individual phosphorus atom on otherwise adsorbate-free W2N(001) with a tetragonal β-Mo2N-type lattice / rev-vdW-DF2 (remark: not checked against measurements; the surface is metastable, as it has a lower form) / adsorption energy relative to the free atom (negative = bound) -5.957 eV
near-interface V_Ge for HfO2/SiO2 on Si0.75Ge0.25(001) with the in-plane lattice constant of Si, 4.5 Å into the Si0.75Ge0.25 from interface 4, the lower (001) face of Si0.75Ge0.25 against SiO2, site bonded to 1 Ge + 3 Si / HSE06 (remark: one site in one model; a nearby site is lower; a lower state of another sort isn't counted; not converged with the cell's size; this method missed its lab check; includes rebonding) / defect transition level above the valence band of Si0.75Ge0.25 for charge -1 → -2, without lattice relaxation after the transition 0.85 eV / E_rel (q: -1 → -2, after the vertical transition) 0.26 eV / defect transition level above the valence band of Si0.75Ge0.25 for charge -2 → -1, without lattice relaxation after the transition 0.32 eV / E_rel (q: -2 → -1, after the vertical transition) 0.27 eV / ΔQ = (Σ m_i ΔR_i²)^½ between charge states -1 and -2 9.3 amu^½ Å
bare 4H-polytype SiC(11-20), surface Si atom (bonded to 3 C, and to O of the adsorbate; level with the adsorbate-free surface's top heavy atom; one of 2 alike) beside reacted acetic acid (split into C2H3O2 (on C and Si) and H (on C)), adsorbate coverage of 0.93 per nm² / r2SCAN+rVV10 (remark: other products may be lower) / length of the shortest silicon–carbon bond 1.82 Å / longest Si–C bond length 1.92 Å / substrate–adsorbate bond distance d(Si–O) 1.68 Å
gaseous ScCpBr, name: bromo(cyclopentadienyl)scandium / ωB97M-V//ωB97X-D3(BJ) (remark: not checked against measurements; a ground state's spin is unsure) / EA_adiab 0.45 eV
AlH(CH3)2 on NiAl(110) with mixed Al/Ni termination and an iPr-amd precoverage of 1.2 per nm², 1.64 nm² cell, iPr-amd: N,N'-diisopropylacetamidinate / RPBE//rev-vdW-DF2 (remark: the same calculation in rev-vdW-DF2 missed its lab check on clean surfaces) / ΔE_ads (negative for stable adsorption) -0.62 eV
Hf in place of Mo in the Mo(110)/Al2O3 (amorphous)/Mo(110) heterostructure with a surplus of 6.2 O per nm², outermost electrode layer at interface 1, site coordinated by 6 Mo + 3 O, 8.9×10¹³ cm⁻² / LAK (remark: one site in one model; only its sign was checked against measurements) / electron injection barrier shift (positive = EWF increase) -0.03 eV
interstitial H near the interface of Al2O3 on In0.5Ga0.5As(110), 0.2 Å into the amorphous Al2O3 from interface 2, the lower (110) face of In0.5Ga0.5As against Al2O3, bonded to 1 As at charge +1, bonded to 1 Al + 1 Ga at charge -1, Fermi level at the VBM of In0.5Ga0.5As, against H2 molecules / HSE06 (remark: one site in one model; includes a wider rearrangement of the stack; not checked against measurements) / E_form(q = -1) 0.79 eV
a-InGaZnO4 with 6.9 surface OH sites per nm², band of the bend of OH bonded to two Zn (the lower in wavenumber of 2 such; one mode per cell) at the reacting site after the step O-H* + O-SiH2(NEt2)* → (O)2SiH2* + HNEt2 (earlier: SiH2(NEt2)2 binds at O-H and loses NEt2 as HNEt2), 1.2 nm² per periodic cell / PBEsol (remark: not checked against measurements; one small patch, and a learned potential made the glass; the product may have lower forms) / surface-normal component of the infrared intensity per cell 0.0 km/mol
ordered Mg0.125Zn0.875Se in F-43m, point defect Br_Se, ordered-alloy host, Wyckoff position 16e, coordinated by 3 Zn and 1 Mg (mean bond length 2.47 Å) / DD-RSH-CAM (remark: this method missed its lab check) / max. stable charge state q 1 e / lowest value of q among the stable charge states 0.00 e
MgO in Fm-3m, Ga on Mg's site next to Ti on Mg's site, charge 0, spin 1/2, about C2v symmetry, nucleus: O with 5 Mg at 2.09 to 2.13 Å and 1 Ti at 2.34 Å, 2.34 Å from the atom with the most spin, mean of 2 alike / DD-PBE0 on HSE06 geometries (remark: this charge is never the stable one) / a_iso(¹⁷O) 0.46 MHz / ¹⁷O dipolar hyperfine coupling T (A∥ = a_iso + 2T) -0.57 MHz / e²qQ/h for ¹⁷O -0.78 MHz / net unpaired spin inside the atomic Voronoi polyhedron 0.006 electrons
reaction ZrCpCl3* + SiCl3* → ZrCpCl2* + SiCl4* on Si-terminated ZrSi2(021) (axes c < a < b) / r2SCAN+rVV10//rev-vdW-DF2 (remark: this method puts whole depositions too far uphill) / reaction energy E_rxn, non-interacting separate adsorbates 0.63 eV
unsupported (001) nanosheet comprising 2 cationic layers of m-HfO2 (P21/c), H2O uptake: 2 per 26 Å² per face / HSE06 on r2SCAN+rVV10 geometries (remark: not checked against measurements; the bare film is only metastable; sensitive to the arrangement of H) / ionisation potential shift relative to the clean slab (measured from the bulk valence band maximum, averaged over the two faces) -1.14 eV
amorphous ternary oxide containing indium and zinc in a mole ratio of 5 to 1, O atom (neighbours In at 2.07 Å (which has 5 O), In at 2.13 Å (5 O), In at 2.13 Å (5 O), In at 2.22 Å (5 O)), melt-quench model no. 7, without defects / r2SCAN ΔSCF (remark: not checked against measurements; a learned potential made the glass) / ΔE_B(O 1s) with respect to the pristine-film O average 0.36 eV
AlN, S_N–Sc_Al center, charge 0, spin 1/2, about Cs symmetry, nucleus: Sc with 4 N at 2.05 to 2.46 Å and 1 S at 2.39 Å, part of the defect and with the most spin / DD-PBE0 on HSE06 geometries (remark: transition-metal guests' couplings missed their lab check; the orbital term is left out, and may be large) / a_iso(⁴⁵Sc) -66.9 MHz / b(⁴⁵Sc) (where A_∥ = a + 2b) -24.5 MHz
ruthenium at the Mo(110)//bcc Ta(110) coincidence interphase boundary, interfacial solute density of one atom per 0.63 nm², 9:8 surface cells in coincidence at 19.5°, tantalum layer strained by 1.1% and 1.1% / r²SCAN (remark: this method missed its lab check; an idealized interface, with no sites tried inside the Ta; an atom of the conductor has entered the other material) / ΔW_sep per solute atom (Rice-Wang), solute on the Mo fracture surface, negative for embrittlement 0.01 eV / solute-induced change in work of separation, with the solute on the Mo side after fracture 0.00 J/m²
gaseous Os(acac)3, from the crystal with space group P21/c, 4 formula units per primitive cell, hypothetical packing copied from the Ru analogue, an ordered model of a disordered crystal / rev-vdW-DF2 / total dipole moment 0.32 D
In2O3 in the amorphous phase, In atom (bonded to 6 O; 3.76 Å from the defect) at interstitial H (charge -1; as H on metal; nearest metals In at 1.9 Å, In at 2.0 Å, In at 2.9 Å, In at 3.3 Å and In at 3.4 Å) / HSE06 on r2SCAN geometries (remark: such values missed their lab check, which had only other elements; a learned potential made the glass; the structure isn't a minimum in HSE06; usually not the lowest form at this charge) / ¹¹⁵In quadrupolar coupling constant C_Q -272 MHz
amorphous In-Ga-Zn oxide (In:Ga:Zn = 4:1:1), Zn atom (bonded to 4 O; 3.51 Å from the defect) at an O vacancy holding one H (charge -1; as H on metal; the missing O was bonded to 2 In, 1 Ga and 1 Zn; nearest metals Zn at 2.0 Å, In at 2.2 Å, In at 2.3 Å, Ga at 2.5 Å and Ga at 3.3 Å) / HSE06 on r2SCAN geometries (remark: such values missed their lab check; a learned potential made the glass; it may ionize in a larger cell; metals trap two of the electrons, and in HSE06 such forms are almost never as stable as charge +1) / ⁶⁷Zn quadrupole coupling C_Q (eQV_zz/h) 14.6 MHz
amorphous ternary oxide containing gallium and zinc in a mole ratio of 1 to 2, O atom (bonded to 1 Ga and 2 Zn; 3.86 Å from the defect) at interstitial H (charge -1; as a hydroxyl; nearest metals Zn at 2.4 Å, Zn at 2.4 Å, Ga at 2.5 Å, Zn at 2.9 Å and Zn at 3.1 Å) / r²SCAN (remark: such values missed their lab check; a learned potential made the glass; metals trap two of the electrons, and in HSE06 such forms are almost never as stable as charge +1; includes a lasting rearrangement of the glass) / ¹⁷O quadrupolar coupling constant C_Q 4.69 MHz / asymmetry parameter η of the electric field gradient tensor 0.56
clean TiN(100), C atom (bonded to 2 H and O, and to Ti of the surface) of intact adsorbed HCHO, adsorbate coverage of 0.86 per nm² / r2SCAN ΔSCF on r2SCAN+rVV10 geometries (remark: its lab check passed, but had no case like this) / C 1s binding energy (referenced to the Fermi level, calibrated to one measured line) 284.38 eV
adsorbate-free Au(111) surface, ordered monolayer of the carboxylic acid C13H23F3O2 (R-COOH → RCOO* + ½ H2, R = 12,12,12-trifluorododecyl), 3.92 molecules/nm², 2 per cell / BEEF-vdW on rev-vdW-DF2 geometries (remark: not checked against measurements; without the herringbone reconstruction) / ΔE_rxn per molecule (vs uncoated surface + gas, negative if favourable) -0.31 eV / bare-substrate work function 5.39 eV
oxygen vacancy near the a-La2O3/a-HfO2 interface, a-HfO2 side, 3.2 Å from interface 2, site with 3 Hf nearest neighbors / HISS (remark: one site in one model; a metastable level in HSE06; not converged with the cell's size; a lower structure may be missing; the same calculation in HSE06 missed its lab check) / (+2/+1) charge transition level above the a-La2O3 VBM 4.01 eV
CH3/Si(111) (1 ML, atop), F atom (in CF2; bonded to C; one of 2 alike) of reacted CF2 (turned into C2H3F2 (with CH3 from the slab, on Si)), adsorbate coverage of 0.87 per nm² / HSE06 ΔSCF on r2SCAN+rVV10 geometries (remark: other products may be lower) / F 1s binding energy (referenced to the vacuum level of the adsorbate-free surface, calibrated to one measured line) 690.47 eV
bulk crystalline MnCl2 in R-3m, etch reaction MnCl2(s) + Hacnac(g) → MnCl(acnac)(g) + HCl(g) (acnac = 4-iminopent-2-en-2-olate) / ωB97M-V//r2SCAN+rVV10 (remark: only r2SCAN+rVV10 has a lab check's verdict) / overall reaction energy per atom removed 2.36 eV
ordered Ge0.25Si0.75 in P-4m2, point defect Ag_Ge, ordered phase of the alloy / DD-RSH-CAM (remark: this method missed its lab check on levels) / spectral width of the emission at T = 300 K (e⁻ capture, initial q = +1) 0.18 eV
dissociation of adsorbed CH3CH2I into adsorbed CH3CHI and H on CH3-precovered Ru(0001) (5.9 CH3 per nm²), slab cell with a surface area of 1.02 nm² / RPBE//rev-vdW-DF2 (remark: the barrier may be too high, as the path starts above the reactants' lowest state; any barrier to entering the layer is left out) / apparent activation energy relative to the gas-phase reactant 1.53 eV
attack by two HF(aq) on the SiN_x model cluster Si(OH)3-NHSi(OH)3 with rupture of the Si–N bond, 3 additional explicit water molecules, 1 M preassociated etchant, associative pathway / PBE0-D3(BJ)/SMD//B3LYP-D4 (remark: this method missed its lab check; ωB97M-V's Si-N barriers are far below those from measured etch rates) / Gibbs free energy barrier at 25 °C (largest rise from the reactants or any preceding minimum) 37.1 kJ mol⁻¹ / log10 of the pseudo-first-order Eyring rate constant per bond in s⁻¹ at 25 °C and 1 mol/L preassociated etchant 6.3
monoclinic ZrO2 in P2_1/c, Cl_O–Ta_Zr center, charge -1, spin 1/2, on the O site with 3 Zr at a mean 2.09 Å, about C1 symmetry, nucleus: O with 2 Zr at 2.06 to 2.13 Å and 1 Ta at 2.09 Å, 2.09 Å from the atom with the most spin / PBEsol on HSE06 geometries (remark: this charge is never the stable one) / a_iso(¹⁷O) 2.35 MHz / ¹⁷O dipolar hyperfine coupling T (A∥ = a_iso + 2T) -2.42 MHz / net unpaired spin inside the atomic Voronoi polyhedron 0.025 electrons
anatase (TiO2), point defect Co_Ti, charge +1, spin 1, about Cs symmetry, nucleus: Ti with 6 O at 1.94 to 2.00 Å, 3.01 Å from the atom with the most spin / r2SCAN on HSE06 geometries (remark: hardly checked against measurements for such a metal; a lower, rearranged state exists; in a test radical the isotropic part was over 25% off the all-electron value) / isotropic HFCC of titanium-47 -1.24 MHz / dipolar hyperfine constant T for ⁴⁷Ti (A∥ = a_iso + 2T) -0.18 MHz
single Ag adatom on the Al(110) surface / transition-state theory on r2SCAN+rVV10 (remark: this method missed its lab check on barriers) / single-path hopping rate in the most favorable direction at 25 °C 4500 s⁻¹ / single-path hopping rate in the most favorable direction at 100 °C 250000 s⁻¹ / single-path hopping rate in the most favorable direction at 250 °C 2.5e+07 s⁻¹ / single-path hopping rate in the most favorable direction at 400 °C 3.3e+08 s⁻¹
gaseous MoCl5(NiPr2), name: pentachloro(diisopropylamido)molybdenum / binary-encounter-Bethe (BEB) theory on G0W0 levels//ωB97X-D3(BJ) (remark: not checked against measurements; spin-contaminated) / electron-impact TICS at 70 eV 42.3 Å² / electron-impact TICS at 100 eV 40.8 Å² / electron-impact TICS at 200 eV 31.8 Å² / electron-impact TICS at 500 eV 18.4 Å² / electron-impact TICS at 1000 eV 11.1 Å²
beta-YF3, point defect Ca_Y, under the most favourable growth conditions for the dopant, Δμ_Ca = -10.54 eV and Δμ_Y = -14.71 eV relative to the elemental phases / r2SCAN with HSE06 band edges + a polaron self-interaction correction (remark: not checked against measurements) / formation energy at the VBM for charge state 0 1.07 eV